Compound  Space group  System  expt.  Functional  Remark  Result
InAl2P2Sb  Cm  -  -  r²SCAN  -  polycrystalline shear wave velocity 3.144 km s⁻¹; θ_D^el 356.8 K
CuTa4W5  P4/mmm  -  -  LDA (VWN)  -  calculated band gap 0.00 eV
Cu2HPSe4  P1  -  -  HSE06  -  calculated minimum vertical band gap 1.367 eV
palmierite-type Ba3Nb2O8  R-3m  -0.5% biaxial strain in the (0001) plane  -  PBEsol  -  effective mass of electrons 0.43 m₀
Cd2SnS3  Immm  -  -  PET-OMAD-S (machine-learned potential)  -  bulk modulus 73 GPa
BaCu3O4  Cmmm  +0.75% uniaxial strain along [001]  -  PBEsol+DMFT  -  largest lasting magnetic moment of any d shell in the paramagnetic regime 0.467 μB; max. instantaneous d moment 0.910 μB; m*/m_band 3.228
BaYFeNiO5  P4mm  -  -  LDA  doubtful  mean density of states in a window of roughly ±0.2 eV centred on E_F 0.552 states/eV per atom; DOS spin polarization near E_F -13.71 %; highest spin moment of any atom 3.017 μB
Ca2Ag  Pnma  -  -  PET-OMAD-S (machine-learned potential)  -  bulk modulus 25 GPa
elpasolite K2LiAlH6  -  -  -  TASK  -  effective mass of electrons 0.53 m₀
Sn3Ge2C7  P3m1  -  -  PBEsol  -  atomic volume 13.2 A^3/atom
Si  C2/m  -  Si (phase not stated): electron mass = 0.19 m_e (light electrons (smaller of two masses))  GFN1-xTB (tight binding)  doubtful  effective mass of electrons 0.40 m₀
Y4CuZn  P4/mmm  -  -  r²SCAN  -  density ρ 5.167 g cm⁻³; average nearest-neighbor distance ⟨d_NN⟩ 3.024 Å; a-axis lattice constant 3.527 Å; lattice parameter c 12.52 Å; mean Cu-site bond distance (CN = 8) 3.006 Å